Simulation summary

amorphous InGaZnO4, O atom (bonded to 3 In and 1 Zn; to 2 In and 1 Zn without the defect; 2.51 Å from the defect) at interstitial H (charge -1; as H on metal; nearest metals In at 1.9 Å, In at 2.2 Å, Ga at 2.6 Å, Ga at 2.6 Å and Zn at 2.8 Å) / r2SCAN (remark: not checked against measurements; a learned potential made the glass; usually not the lowest form at this charge; without the cell's charged background, about 0.2 eV higher per unit of positive charge; with the core hole its sign may differ) / O 1s XPS binding energy shift (initial-state approximation) referenced to the mean of all O sites in the defect-free film: -0.57 eV / O 1s binding energy shift in the initial-state approximation, relative to the same atom without the defect: -0.35 eV